intermetallic Mg2NbPd3 (P4/mmm) by DFT (LDA) -> N(E) within ~0.2 eV of E_F 0.413 states/eV per atom
PtPdTe2Se2 (P21/c) by PET-MAD-S 1.6 (machine-learned potential) -> K_0 90 GPa
intermetallic Pt3AgCu4 (Pmm2) by SevenNet-l3i5 (machine-learned potential) -> K_0 171 GPa
ruthenium niobium oxide RuNbO4 (I4_1md), (110) slab, 9.6 Å film by HISS (remark: doubtful) -> CBM depth below vacuum 5.98 eV
intermetallic Ta2Nb3Fe (Cm) by DFT-PBEsol -> magnetic moment per atom 0.02 μB/atom
tin platinum sulfide Sn2PtS6 (R-3), two-dimensional (2D) nanosheet, 2 layers by sX-LDA -> CBM depth below vacuum 4.88 eV
zirconium nickel arsenide ZrNi5As (P4/mmm) by DFT-r2SCAN -> N(E) within ~0.4 eV of E_F 0.417 states/eV per atom
(11-20)-oriented ordered Hg0.2Zn0.8Se0.4Te0.6 surface (R3m), 4.2 Å film by DFT-HSE06 -> ionization potential (IP) 6.00 eV
intermetallic TiCo2Al5 (I4/mmm), ruthenium-on-cobalt substitution (Ru_Co), 1 in 8 by DFT-HSE06 -> substitution energy E_sub -0.65 eV
(001)-oriented intermetallic BaSr2Pd surface (Cmcm), 20.7 Å film by DFT-PBEsol -> N(E) within ~0.2 eV of E_F 0.700 states/eV per atom
lithium silver manganese chloride Li2AgMnCl6 (P1), selenium-on-chlorine substitution (Se_Cl) (site 5 of 6), 16.7% Se by DFT-HSE06 (remark: doubtful) -> calculated largest eigenvalue gap in the neighborhood of the Fermi level 1.773 eV, calculated energy gap between occupied and unoccupied states 1.242 eV, total spin magnetic moment of the cell 3 μ_B, largest single-site spin moment (m_max) 4.134 μ_B
TaPO5 (P4/nmm), neutral missing phosphorus atom (V_P), 28-atom cell by r2SCAN+rVV10 (remark: doubtful: differences from other cells or methods may come from unequal k-meshes, smearings or other settings) -> largest single-site spin moment (m_max) 1.079 μ_B